Computed values

Compound  Case  Functional  Remark  Core-level Hf 4f7/2 binding energy (from the vacuum level of the adsorbate-free surface, calibrated to one measured line) [eV]
hydroxylated monoclinic HfO2(-111), with 2.3 terminal OH and 2.3 bridging OH per nm²  surface Hf atom (bonded to 6 O, and to N of the adsorbate; 1.9 Å below the adsorbate-free surface's top heavy atom) beside intact adsorbed NF3, coverage 0.76 per nm²  r²SCAN ΔSCF on r²SCAN+rVV10 geometries  its lab check passed, but had no case like this; its calibration, in a metal, may not carry over; at best metastable, as a reacted form is lower; less sure for a transition metal in a compound  21.52